## silicon, Zn-F pair (Zn_Si–F_i), charge 0, spin 1/2, about Cs symmetry, nucleus: Si with 4 Si at 2.36 Å, 3.7 Å from the atom with the most spin, mean of 2 alike
HSE results
remark: the isotropic part lacks core polarization
isotropic ²⁹Si hyperfine coupling a: -13.8 MHz
axial ²⁹Si hyperfine coupling b (A∥ = a + 2b): -3.90 MHz